Calculated properties

bare Cu(111) slab, F atom (bonded to 3 Cu of the surface) of reacted FNO (split into F (on Cu) and NO (on Cu)), coverage 1.14 per nm² by r²SCAN+rVV10 (remark: other products may be lower) → shortest bond length F-Cu (to the surface) 2.05 Å, longest bond length F-Cu (to the surface) 2.06 Å, height above the adsorbate-free surface's top heavy atom 1.4 Å